Simulation summary

compound & system & functional & remark & result \\
\hline
amorphous In2O3 & O atom (bonded to 4 In; to 3 In without the defect; 3.33 Å from the defect) at an O vacancy (charge 0; the missing O was bonded to 3 In; nearest metals In at 1.8 Å, In at 1.8 Å, In at 2.5 Å, In at 3.4 Å and In at 3.7 Å) & LAK on r2SCAN geometries & such values missed their lab check; a learned potential made the glass & C_Q(¹⁷O) 3.30 MHz \\
amorphous SiO2 with 4.1 OH/nm² & acetone adsorbed, 1.45 nm² surface unit cell & ωB97M-V//r2SCAN+rVV10 & not checked against measurements; one patch of a glass that a learned potential made; the slab has a lower form & molecular adsorption energy, E(surface + molecule) − E(surface) − E(molecule) -1.14 eV \\
gas-phase reaction ZrH4 + NH3 → ZrH3(NH2) + H2 & - & ωB97M-V//PBE0-D3(BJ) & not checked against measurements; the reactants first form a complex; the barrier from the reactants' complex may be much higher & enthalpy of activation, ΔH‡, at T = 298 K for a single step, with separated reactants as the zero of enthalpy -21.4 kJ/mol; Gibbs free energy of activation at 298 K and 1 bar (one step, relative to separated reactants) 14 kJ/mol; Gibbs free energy of activation at 500 K and 1 bar (one step, relative to separated reactants) 39 kJ/mol; Gibbs free energy of activation at 700 K and 1 bar (one step, relative to separated reactants) 63 kJ/mol \\
Al-terminated Al3Ti(110) surface with one Al atom at 4.0 Å depth replaced by I & - & r2SCAN+rVV10 on rescaled rev-vdW-DF2 geometries & the same calculation in rev-vdW-DF2 missed its lab check on pure metals & formation energy of substitutional I on the Al site relative to HI(g) − 1/2 H2(g) and Al(s) 2.49 eV \\